* YAl<sub>3</sub>N<sub>4</sub> in Cm, aluminum-site bismuth, atomically ordered alloy, substitution at the 2a Wyckoff site, 4 neighbouring N atoms, average site–N distance 1.96 Å: r2SCAN with HSE06 band edges (remark: spin-orbit coupling matters here, and is left out; a charge may not be stable; the host's gap may be too narrow) transition level ε(0/-1) measured from the VBM 2.80 eV, transition level ε(0/-1) measured down from the CBM 0.91 eV, transition level ε(-1/-2) measured from the VBM 2.83 eV, transition level ε(-1/-2) measured down from the CBM 0.88 eV
* rutile GeO2 in P42/mnm, N on O's site next to Si on Ge's site, charge 0, spin 1/2, about C2v symmetry, nucleus: Si with 5 O at 1.80 to 1.81 Å and 1 N at 1.89 Å, part of the defect, 1.89 Å from the atom with the most spin: r2SCAN on HSE06 geometries (remark: the isotropic part lacks core polarization) isotropic hyperfine interaction with the ²⁹Si nucleus 28.6 MHz, ²⁹Si anisotropic hyperfine parameter b (with A∥ = a + 2b) -0.17 MHz
* SiO2 on Si(110), Si atom (bonded to 2 O at 1.61 to 1.62 Å and 2 Si at 2.31 to 2.35 Å; bonded to the added O; 0.9 Å into the Si from the interface) at interstitial O (charge 0; 0.3 Å into the Si from the interface) in a stack: hybrid DFT (HSE06) (remark: one small model of the interface) ground-state intrinsic atomic orbital charge q<sub>IAO</sub> of Si 1.03 e
* (101)-oriented α-cristobalite SiO<sub>2</sub> with a single-silanol surface concentration of 4.9 × 10¹⁴ cm⁻², In atom (in CH2In; bonded to C, and to 2 O of the surface) of the adsorbed product of the step O-InMe2* → O-In(CH2)* + CH4 (earlier: InMe3 binds at O-H and loses Me as CH4), at a coverage of 0.61/nm²: PBEsol ΔSCF on r2SCAN+rVV10 geometries (remark: not checked against measurements; the product may have lower forms) ΔBE(In 3d5/2) vs. In bonded to 3 C in InMe3(g) 0.39 eV
* near-interface O vacancy in SiO<sub>2</sub>/Ge(001), 0.4 Å into the Ge from interface 2, at a site bonded to 2 Ge, Fermi level at the VBM of Ge, against O2 molecules: HISS (remark: one site in one model; not checked against measurements) ΔE<sub>f</sub>, charge state 0 2.97 eV, ΔE<sub>f</sub>, charge state -1 5.13 eV, ΔE<sub>f</sub>, charge state -2 5.89 eV
* CuAl2 in I4/mcm, randomly placed Co atoms on Cu sites, 11.9 per 100 lattice sites, or 36% of the Cu sites: r2SCAN on PBEsol geometries density of states at the Fermi level 0.40 states/(eV atom)
* gallium zinc oxide (amorphous, 1 Ga per 1 Zn), O atom (neighbours Zn at 1.89 Å (which has 4 O), Zn at 1.90 Å (4 O), Zn at 1.91 Å (4 O)), non-defective cell, melt-quench realization 3, spectrum broadened by 1 eV, photon energies calibrated using the experimental ZnO peak: r2SCAN with a full core hole (remark: not checked against measurements; a learned potential made the glass) peak absorption cross section at the oxygen K edge (1st peak out of 4) 1.07 Mb, O K-edge XAS intensity at the top of peak 2 of 4 (as a cross section) 1.00 Mb, σ<sub>peak</sub> (O K-edge XAS, peak 3 of 4) 0.50 Mb, O K-edge NEXAFS peak height (absolute cross section, 4th of 4 peaks) 0.48 Mb
* w-aluminium nitride, vacancy-yttrium pair (V<sub>Al</sub>–Y<sub>Al</sub>), charge -2, spin 1/2, about Cs symmetry, nucleus: Al with 5 N at 1.86 to 2.23 Å, 1.86 Å from the atom with the most spin: r2SCAN on HSE06 geometries ²⁷Al nuclear quadrupole coupling constant (NQCC) 8.77 MHz, ∫(ρ↑ − ρ↓) dV over the atom's Voronoi cell -0.011 electrons
* Ti(CH<sub>3</sub>)Cl<sub>3</sub> on N(CH<sub>3</sub>)<sub>2</sub>-covered C54 TiSi<sub>2</sub>(111) (Si-terminated, initially 3.7 N(CH<sub>3</sub>)<sub>2</sub>/nm²), surface cell area 1.36 nm²: RPBE//rev-vdW-DF2 (remark: the same calculation in rev-vdW-DF2 missed its lab check on clean surfaces) binding energy to the surface (negative if bound) 0.06 eV
* a-In–Ga–Zn–O with cation ratio In:Ga:Zn = 1:2:1, O atom (bonded to 1 In and 2 Ga; 2.89 Å from the defect) at an O vacancy holding one H (charge +1; as H on metal; the missing O was bonded to 1 In, 1 Ga and 1 Zn; nearest metals Ga at 1.8 Å, Zn at 2.3 Å, In at 2.6 Å, Ga at 3.2 Å and Zn at 3.3 Å): HSE06 on r2SCAN geometries (remark: such values missed their lab check; a learned potential made the glass) ¹⁷O quadrupolar coupling constant C_Q 6.37 MHz
* Bi<sub>3</sub>SbTe<sub>6</sub> in R-3m, tellurium-site sulfur, ordered alloy, 6c site with 3 Bi nearest neighbors at an average distance of 3.07 Å: hybrid DFT (HSE06) S–Bi nearest-neighbour bond length for charge 0 2.74 Å, S dopant offset from the lattice site at q = 0 0.50 Å
* AlH(CH<sub>3</sub>)<sub>2</sub>* on Al<sub>3</sub>Ta(110) (Al-terminated) with 17.2 F per nm² pre-adsorbed, surface cell area 1.4 nm²: rev-vdW-DF2 (remark: the surface itself rearranges; an adsorbed state may be short-lived; it may split as it lands; the layer has a lower arrangement that the search missed; may include a further rebuilding of the surface; the layer is metastable) Al–C bond length in the adsorbate 1.97 Å, Al–H bond length in the adsorbate 1.61 Å
* a-HfO<sub>2</sub> (6.7 OH/nm²), surface O atom (bonded to H and Hf, and to Ta of the adsorbate; 0.2 Å above the adsorbate-free surface's top heavy atom) beside the adsorbed product of the step O-H* + Ta(NtBu)(NEt2)3 → O-Ta(NtBu)(NEt2)2* + HNEt2, at a coverage of 0.84/nm²: r2SCAN on r2SCAN+rVV10 geometries (remark: one small patch, and a learned potential made the glass; the product may have lower forms) Bader charge on O in the ground state -1.33 e, Bader charge on core-ionised O, counting the hole's positive charge -0.82 e
* a-In–Ga–Zn–O with cation ratio In:Ga:Zn = 3:2:1, O atom (bonded to 3 In and 1 Ga; 2.66 Å from the defect) at an O vacancy with one H 2.3 Å away (charge -1; as H on metal; the missing O was bonded to 2 In and 2 Ga; the metals nearest to the vacant site are In at 1.8 Å, Ga at 2.2 Å, In at 2.4 Å, Ga at 2.4 Å and In at 2.8 Å): DFT (r2SCAN) (remark: not checked against measurements; a learned potential made the glass; metals trap two of the electrons, and in HSE06 such forms are almost never as stable as charge +1; without the cell's charged background, about 0.2 eV higher per unit of positive charge; with the core hole its sign may differ) initial-state contribution to the O 1s binding energy shift from the average over O atoms in the defect-free film 0.67 eV, initial-state contribution to the O 1s binding energy shift, referenced to the same atom with no defect present 0.00 eV
* a-In–Ga–Zn–O with cation ratio In:Ga:Zn = 1:1:4, O atom (neighbours Ga at 1.81 Å (which has 4 O), Ga at 1.85 Å (4 O), In at 2.52 Å (6 O); 2.66 Å from the defect) at interstitial H (charge -1; as H on metal; nearest metals Zn at 1.6 Å, Ga at 2.2 Å, Ga at 2.6 Å, Ga at 3.0 Å and Zn at 3.1 Å): LAK ΔSCF on r2SCAN geometries (remark: not checked against measurements; a learned potential made the glass; usually not the lowest form at this charge; includes a lasting rearrangement of the glass; without the cell's charged background, about 0.2 eV higher per unit of positive charge) XPS chemical shift ΔE<sub>b</sub> of the O 1s level relative to its mean in the defect-free film -0.40 eV
* moly disilicide in I4/mmm, vacancy-mediated vanadium diffusion, occupying the Mo lattice site, associated with a missing Mo atom: DFT (r2SCAN) (remark: this method missed its lab check; may not be converged with the cell's size; an upper bound) Q at fixed vacancy concentration 6.32 eV